First-principles data

K$_2$CdSnI$_6$ in R3 / PBEsol / directional harmonic mean hole mass ⟨1/m$_h$*⟩⁻¹: 0.640 m_e / G$_{Hill}$: 5.28 GPa / E$_{VRH}$: 14.53 GPa / elastic stiffness coefficient c$_{11}$: 29.58 GPa / elastic stiffness coefficient c$_{12}$: 19.11 GPa
ScTi$_3$N$_4$ in P6$_3$/mmc / r2SCAN / electronic density of states near the Fermi level (within about 0.4 eV): 0.364 states/eV per atom / G$_{Hill}$: 184.6 GPa / E$_{VRH}$: 451.4 GPa / elastic stiffness coefficient c$_{11}$: 520.5 GPa / elastic stiffness coefficient c$_{12}$: 142.0 GPa / elastic stiffness coefficient c$_{13}$: 145.7 GPa
C$_6$H$_6$Se$_6$ in P2$_1$/c / HSE06+D3(BJ) (remark: doubtful: it includes the strain energy of another functional's geometry) / formation energy: 0.21 eV per atom
TaNb$_2$WC$_4$ in R3m / PBEsol+DMFT / max. long-lived d moment (PM state): 0.035 μB / maximum instantaneous local moment of a d shell: 1.659 μB / quasiparticle mass renormalization: 1.031
Hf$_2$Sn$_3$S$_2$Se$_8$ in P3m1, +4.5% (0001) biaxial strain, out-of-plane dimension fixed / HSE06+D3 / calculated min. direct gap: 1.663 eV / avg. in-plane stress (+ = tension): 5.367 GPa
Mn$_3$Ge in Pm-3n / HSE06 / electronic density of states near the Fermi level (within about 0.2 eV): 0.456 states/eV per atom / spin polarization near the Fermi level: 22.87 % / largest atomic spin magnetic moment: 4.135 μB [experimental value: Mn3Ge (hexagonal, P63/mmc): ordered moment 2 μB (for Mn, neutron diffraction)]
Fe$_3$Ir in P4/mmm / LDA / net magnetization: 2.00 μ_B/atom
molybdenum diphosphide in Pa-3 / HSE06 (remark: doubtful: it includes the strain energy of another functional's geometry) / relative energy vs. the Cmc21 polymorph: 736.5 meV/atom
Sc$_3$PtAu$_2$ in P4/mmm / r2SCAN+SOC / calculated band gap E$_g$: 0.00 eV
cesium hexafluorobromate in R-3m / PBEsol / cell length a: 5.763 angstrom / density: 3.604 g/cm^3 / ⟨d$_{NN}$⟩: 2.057 angstrom
PdCuSn$_6$ in R-3 / MACE-MPA-0 (machine-learned potential) / mean atomic volume: 24.5 Å3/atom
Hg$_3$ZnS$_2$Se$_2$ in P3m1 / PBEsol / compression modulus: 56 GPa